Calculated properties

Task: estimate the PBEsol result for a H interstitial in 4H-carborundum (4H polytype, charge +1) (remark: rough, as an atom is too loosely held to be harmonic; rough, as it relaxed to another structure than r2SCAN's; that move may be an artifact of one k-point; rough, as its distortion may be an artifact of one k-point).
Answer: bond-stretching force constant k between H and its nearest C neighbor 20.9 eV/Å², radial force constant kr between H and each of its 2 nearest Si neighbours 4.1 eV/Å², radial force constant kr between H and each of the 2nd to 3rd closest neighbouring C atoms -0.1 eV/Å², H–Si stretching force constant for the 3rd nearest Si atom 2.5 eV/Å² and k_stretch(H–C) for the 4th nearest C -0.1 eV/Å²